{"formula": "monoclinic ZrTa5C6", "sg": "C2/m, No. 12", "xc": "DFT (r2SCAN)", "formation energy from the elements [eV per atom]": -0.76}
{"formula": "Bi3AlS6", "sg": "Cmc21", "xc": "r2SCAN+rVV10", "hydrogenic donor binding energy [meV]": 2.1, "effective Bohr radius of a hydrogenic donor [Å]": 59.7, "static dielectric constant for point-charge screening": 59.3}
{"formula": "monoclinic BaB2S4", "sg": "Cc, No. 9", "xc": "G0W0 with spin-orbit coupling", "calculated bandgap [eV]": 4.26}
{"formula": "tetragonal PrPt2Zn4", "sg": "P42/mnm, No. 136", "xc": "DFT (r2SCAN)", "K0 [GPa]": 115}
{"formula": "monoclinic SrMgAs2O7", "sg": "P21/c, No. 14", "xc": "hybrid DFT (HSE06)", "calculated smallest valence-to-conduction band separation at the same k-point [eV]": 5.78, "ρ [g cm⁻³]": 4.01, "energy relative to competing phases [meV per atom]": -8}
{"formula": "orthorhombic BiNbO4 (010) surface", "sg": "Pbcn, No. 60", "xc": "band alignment in G0W0 (on r2SCAN's bands)", "G0W0 ionization potential [eV]": 6.77, "depth of the G0W0 conduction band minimum below the vacuum level at the most stable surface [eV]": 2.84}
{"formula": "pilsenite (Bi4Te3)", "sg": "R-3m", "xc": "HSE06 with spin-orbit coupling", "calculated bandgap [eV]": 0.00}
{"formula": "rhombohedral CdInSbTe", "sg": "R3m, No. 160", "xc": "an optimally tuned hybrid with spin-orbit coupling", "calculated bandgap [eV]": 0.60}